Relaxed structures from a DFT study of atomic P on the ferromagnetic Ni(111) surface; 2.1 P atoms/nm²

They can include metastable forms, forms that only their symmetry keeps from distorting, and reference structures, such as a clean host or a free molecule. Many lattices were held, and may come from another functional. Learned potentials proposed many of the starting structures, and made any amorphous part.

A slab (54 Ni and 1 P atoms, net moment 30.4 μB), relaxed in rev-vdW-DF2 with the first 18 atoms held:
55
Lattice="7.4071 0 0 -3.7035 6.4147 0 0 0 23.6" pbc="T T F"
Ni 0 1.425 5.5
Ni 2.469 1.425 5.5
Ni 4.938 1.425 5.5
Ni -1.234 3.564 5.5
Ni 1.234 3.564 5.5
Ni 3.703 3.564 5.5
Ni -2.469 5.702 5.5
Ni 0 5.702 5.5
Ni 2.469 5.702 5.5
Ni 1.234 0.713 7.516
Ni 3.704 0.713 7.516
Ni 6.172 0.713 7.516
Ni 0 2.851 7.516
Ni 2.469 2.851 7.516
Ni 4.938 2.851 7.516
Ni -1.234 4.989 7.516
Ni 1.234 4.989 7.516
Ni 3.704 4.989 7.516
Ni 0.001 0.001 9.532
Ni 2.468 0.001 9.532
Ni 4.938 0.001 9.53
Ni -1.234 2.138 9.532
Ni 1.235 2.137 9.532
Ni 3.704 2.138 9.532
Ni -2.469 4.277 9.532
Ni -0.001 4.276 9.53
Ni 2.47 4.276 9.53
Ni 4.938 1.424 11.548
Ni -1.232 3.565 11.548
Ni 1.235 3.568 11.541
Ni 3.702 3.565 11.548
Ni 0.003 5.7 11.541
Ni 2.466 5.7 11.541
Ni 0 1.426 11.551
Ni 2.47 1.426 11.551
Ni -2.469 5.702 11.551
Ni 4.939 2.851 13.55
Ni 1.235 0.713 13.566
Ni 3.707 0.713 13.562
Ni 6.17 0.713 13.562
Ni 0 2.854 13.562
Ni 2.471 2.854 13.562
Ni -1.232 4.987 13.562
Ni 1.235 4.99 13.568
Ni 3.702 4.987 13.562
Ni 0.001 0.001 15.558
Ni 2.47 0.001 15.559
Ni -1.19 2.113 15.597
Ni 1.236 2.139 15.559
Ni 3.662 2.114 15.598
Ni -2.468 4.328 15.597
Ni 0.008 4.281 15.561
Ni 2.462 4.281 15.561
Ni 1.235 6.406 15.561
P 4.941 2.853 17.141

A slab (54 Ni and 1 P atoms, net moment 30.6 μB), relaxed in rev-vdW-DF2 with the first 18 atoms held:
55
Lattice="7.4071 0 0 -3.7035 6.4147 0 0 0 23.6" pbc="T T F"
Ni 0 1.425 5.5
Ni 2.469 1.425 5.5
Ni 4.938 1.425 5.5
Ni -1.234 3.564 5.5
Ni 1.234 3.564 5.5
Ni 3.703 3.564 5.5
Ni -2.469 5.702 5.5
Ni 0 5.702 5.5
Ni 2.469 5.702 5.5
Ni 1.234 0.713 7.516
Ni 3.704 0.713 7.516
Ni 6.172 0.713 7.516
Ni 0 2.851 7.516
Ni 2.469 2.851 7.516
Ni 4.938 2.851 7.516
Ni -1.234 4.989 7.516
Ni 1.234 4.989 7.516
Ni 3.704 4.989 7.516
Ni 0 0.001 9.534
Ni 2.469 0 9.532
Ni 4.938 0 9.532
Ni -1.234 2.138 9.534
Ni 1.234 2.138 9.534
Ni 3.703 2.135 9.528
Ni -2.466 4.278 9.528
Ni 0 4.276 9.532
Ni 2.466 4.278 9.528
Ni 3.703 3.564 11.519
Ni 0 1.426 11.557
Ni 2.47 1.425 11.55
Ni 4.937 1.425 11.55
Ni -1.235 3.566 11.55
Ni 1.234 3.566 11.55
Ni -2.468 5.701 11.551
Ni 0 5.702 11.551
Ni 2.467 5.701 11.551
Ni 2.475 2.855 13.547
Ni 4.932 2.855 13.547
Ni 3.703 4.983 13.547
Ni 1.233 0.715 13.569
Ni 3.703 0.714 13.572
Ni 6.174 0.715 13.569
Ni 0 2.85 13.569
Ni -1.235 4.989 13.572
Ni 1.235 4.989 13.572
Ni 3.703 2.145 15.547
Ni 2.474 4.274 15.547
Ni 4.933 4.274 15.547
Ni 1.267 2.158 15.599
Ni 6.14 2.158 15.599
Ni 0 4.294 15.573
Ni -1.22 6.408 15.574
Ni 1.22 6.408 15.574
Ni 3.704 6.377 15.598
P 0 1.425 17.157

A slab (54 Ni and 1 P atoms, net moment 28.9 μB), relaxed in rev-vdW-DF2 with the first 18 atoms held:
55
Lattice="7.4071 0 0 -3.7035 6.4147 0 0 0 23.6" pbc="T T F"
Ni 0 1.425 5.5
Ni 2.469 1.425 5.5
Ni 4.938 1.425 5.5
Ni -1.234 3.564 5.5
Ni 1.234 3.564 5.5
Ni 3.703 3.564 5.5
Ni -2.469 5.702 5.5
Ni 0 5.702 5.5
Ni 2.469 5.702 5.5
Ni 1.234 0.713 7.516
Ni 3.704 0.713 7.516
Ni 6.172 0.713 7.516
Ni 0 2.851 7.516
Ni 2.469 2.851 7.516
Ni 4.938 2.851 7.516
Ni -1.234 4.989 7.516
Ni 1.234 4.989 7.516
Ni 3.704 4.989 7.516
Ni 2.469 0 9.529
Ni 4.937 0.001 9.534
Ni 7.405 0.001 9.533
Ni -1.234 2.138 9.534
Ni 1.233 2.139 9.532
Ni 3.704 2.139 9.529
Ni -2.465 4.274 9.522
Ni 0.001 4.276 9.534
Ni 2.467 4.278 9.533
Ni 2.472 1.425 11.534
Ni 3.711 3.572 11.535
Ni -2.471 5.692 11.535
Ni -0.002 1.428 11.552
Ni 4.937 1.43 11.55
Ni -1.228 3.561 11.553
Ni 1.232 3.565 11.552
Ni -0.004 5.701 11.55
Ni 2.469 5.702 11.557
Ni 1.23 0.686 13.532
Ni 2.49 2.869 13.531
Ni 3.716 0.706 13.558
Ni 6.16 0.718 13.576
Ni 0.022 2.838 13.618
Ni 4.945 2.865 13.559
Ni -1.242 4.976 13.56
Ni 1.223 4.997 13.576
Ni 3.688 4.999 13.588
P 1.5 1.988 15.339
Ni -0.008 0.072 15.605
Ni 3.722 2.141 15.579
Ni 6.097 2.154 15.583
Ni 2.404 4.249 15.604
Ni -0.051 4.329 15.586
Ni 4.892 4.304 15.563
Ni -1.226 6.397 15.579
Ni 1.239 6.411 15.578
Ni 0.478 2.563 17.025

A slab (54 Ni and 1 P atoms, net moment 30.3 μB), relaxed in rev-vdW-DF2 with the first 18 atoms held:
55
Lattice="7.4071 0 0 -3.7035 6.4147 0 0 0 23.6" pbc="T T F"
Ni 0 1.425 5.5
Ni 2.469 1.425 5.5
Ni 4.938 1.425 5.5
Ni -1.234 3.564 5.5
Ni 1.234 3.564 5.5
Ni 3.703 3.564 5.5
Ni -2.469 5.702 5.5
Ni 0 5.702 5.5
Ni 2.469 5.702 5.5
Ni 1.234 0.713 7.516
Ni 3.704 0.713 7.516
Ni 6.172 0.713 7.516
Ni 0 2.851 7.516
Ni 2.469 2.851 7.516
Ni 4.938 2.851 7.516
Ni -1.234 4.989 7.516
Ni 1.234 4.989 7.516
Ni 3.704 4.989 7.516
Ni 0.003 -0.001 9.53
Ni 2.469 0 9.524
Ni -1.235 2.14 9.535
Ni 1.233 2.14 9.529
Ni 3.705 2.14 9.53
Ni -2.467 4.275 9.536
Ni -0.002 4.275 9.536
Ni 2.469 4.274 9.532
Ni 1.232 6.414 9.53
Ni 2.468 1.429 11.539
Ni -2.457 5.704 11.543
Ni -0.012 5.705 11.543
Ni 2.469 5.715 11.534
Ni -0.006 1.423 11.55
Ni 4.944 1.423 11.55
Ni -1.234 3.562 11.567
Ni 1.237 3.561 11.561
Ni 3.701 3.56 11.561
P 2.469 2.788 13.463
Ni 1.218 5.009 13.521
Ni 3.72 5.007 13.522
Ni 1.248 0.724 13.577
Ni 3.689 0.726 13.575
Ni 6.173 0.718 13.567
Ni 0.032 2.849 13.591
Ni 4.909 2.849 13.59
Ni -1.233 4.973 13.586
Ni 2.469 4.077 15.35
Ni 1.22 2.054 15.6
Ni 3.718 2.055 15.597
Ni 6.173 2.103 15.573
Ni 0.018 4.244 15.6
Ni 4.922 4.243 15.597
Ni -1.235 6.36 15.584
Ni 1.23 6.37 15.562
Ni 3.705 6.366 15.567
Ni 2.457 5.347 17.225

A slab (54 Ni and 1 P atoms, net moment 30.4 μB), relaxed in rev-vdW-DF2 with the first 18 atoms held:
55
Lattice="7.4071 0 0 -3.7035 6.4147 0 0 0 23.6" pbc="T T F"
Ni 0 1.425 5.5
Ni 2.469 1.425 5.5
Ni 4.938 1.425 5.5
Ni -1.234 3.564 5.5
Ni 1.234 3.564 5.5
Ni 3.703 3.564 5.5
Ni -2.469 5.702 5.5
Ni 0 5.702 5.5
Ni 2.469 5.702 5.5
Ni 1.234 0.713 7.516
Ni 3.704 0.713 7.516
Ni 6.172 0.713 7.516
Ni 0 2.851 7.516
Ni 2.469 2.851 7.516
Ni 4.938 2.851 7.516
Ni -1.234 4.989 7.516
Ni 1.234 4.989 7.516
Ni 3.704 4.989 7.516
Ni 2.468 0 9.526
Ni 4.938 0.002 9.536
Ni 7.405 0 9.53
Ni 1.237 2.137 9.529
Ni 3.705 2.137 9.536
Ni 6.171 2.137 9.534
Ni -0.001 4.279 9.529
Ni 2.471 4.278 9.533
Ni 4.937 4.275 9.529
Ni -0.001 1.433 11.549
Ni 2.472 1.416 11.544
Ni -1.229 3.561 11.548
Ni 1.224 3.558 11.534
Ni -2.474 5.7 11.541
Ni -0.007 5.711 11.543
Ni 4.939 1.427 11.564
Ni 3.705 3.569 11.56
Ni 2.474 5.702 11.562
Ni 2.465 2.835 13.524
Ni 1.216 4.995 13.523
P 3.75 5.016 13.483
Ni 1.23 0.698 13.573
Ni 3.716 0.721 13.583
Ni 6.187 0.693 13.587
Ni -0.003 2.851 13.563
Ni 4.927 2.876 13.585
Ni -1.251 4.998 13.569
Ni 2.614 4.363 15.378
Ni 0.054 0.047 15.587
Ni 2.507 0.029 15.58
Ni 4.968 0.002 15.595
Ni -1.208 2.157 15.572
Ni 1.269 2.157 15.564
Ni 3.721 2.166 15.591
Ni -2.408 4.31 15.581
Ni 0.022 4.306 15.557
Ni 1.481 3.733 17.239
